With PBEsol (partly with r2SCAN force constants) + T-matrix, we obtain for Sb on Ga's site in wurtzite GaN [P63mc] (charge +1, 1 unpaired electron) (remark: not checked against measurements; the defect's scattering is probably a little low; a charged defect's resonance can depend on the cell's size; leaves out scattering by the defect's spin or reorientation) a first (lowest) phonon-scattering resonance frequency, from phase shifts, whether sharp or broad of 2.3 THz.
With DFT (PBEsol), we obtain for SrZrO$_3$ perovskite (1 Y replacing Zr, 1 H interstitial, 8-f.u. cell) (lowest-energy configuration found, zero stress, space group P1) (remark: not checked against measurements) a lowest optical phonon frequency ω(Γ) for the 41-atom cell with no LO-TO correction of 62 cm⁻¹ and a highest zone-centre optical phonon frequency in the 41-atom cell without LO-TO splitting of 2714 cm⁻¹.
Calculations on Rh_5 on OH-covered monoclinic HfO$_2$(-111) (terminal OH: 2.3 nm⁻², bridging OH: 2.3 nm⁻²) (most stable of the structures adsorbed flat) with r2SCAN+rVV10 yield a minimum Rh-Rh interatomic distance in the cluster of 2.35 angstrom, a shortest distance to a surface O atom of 2.11 angstrom, a total Bader charge of the cluster of 0.20 e, a net spin magnetisation of the cluster by Hirshfeld partitioning of 4.8 Bohr magnetons and a cluster/support interaction energy with the isolated cluster kept at its adsorbed geometry (positive for attraction) of 5.77 eV.
With r2SCAN meta-GGA, we obtain for a Zn atom (bonded to 5 O; 3.48 Å from the defect) at interstitial H (charge -1; as H on metal; nearest metals Zn at 1.6 Å, Ga at 1.8 Å, Zn at 2.4 Å, Ga at 3.0 Å and Zn at 3.1 Å) in a-GaZnO (Ga:Zn = 1:1) (remark: such values missed their lab check; a learned potential made the glass; usually not the lowest form at this charge) a ⁶⁷Zn C_Q of -20.6 MHz and a η$_Q$ of 0.80.
With rev-vdW-DF2, we obtain for SiH$_3$SiH$_2$SiH$_2$ on Si-terminated tetragonal WSi$_2$(112) with 9.6 preadsorbed Si atoms/nm² (surface cell area 1.24 nm²) (remark: the surface itself rearranges) a shortest Si_ads–Si_surf distance of 2.36 angstrom, a longest intra-adsorbate Si-H bond length of 1.51 angstrom and an intra-adsorbate Si–Si bond length of 2.36 angstrom.
Calculations on ferromagnetic Co(0001) with subsurface interstitial H (5 H adatoms per cell (10.5 nm⁻²), the most weakly bound one moved to its preferred subsurface site no deeper than 2.15 Å while the rest remain adsorbed) with r2SCAN+rVV10 on rescaled rev-vdW-DF2 geometries (remark: the same calculation in rev-vdW-DF2 missed its lab check on pure metals) yield an energy referenced to hydrogen adsorbed on the surface of 0.66 eV.
With HSE06 hybrid DFT, we obtain for a H interstitial defect neighboring vanadium replacing Si in 4H-SiC (4H polytype, charge -1, spin 1/2, on the hexagonal site of Si, about Cs symmetry, nucleus: C with 3 Si at 1.84 to 1.87 Å and 1 V at 2.00 Å, 2.0 Å from the atom with the most spin, mean of 2 alike) (remark: a mean over unlike nuclei or directions) an A$_{iso}$(¹³C) of -17.3 MHz, a ¹³C anisotropic hyperfine parameter b (A∥ = a + 2b) of 1.27 MHz, an atomic spin population (Voronoi partitioning) of -0.016 electrons, a PAW-sphere s spin population of the atom of -0.003 electrons and a N$_p$↑ − N$_p$↓ in the atom's PAW sphere of -0.018 electrons.
With rev-vdW-DF2, we obtain for the loss of one H atom from adsorbed CH$_2$CHCH to the Rh(100) surface, leaving CH$_2$CCH* and H* (remark: not checked against measurements) an energy of reaction with all species adsorbed separately of -0.34 eV.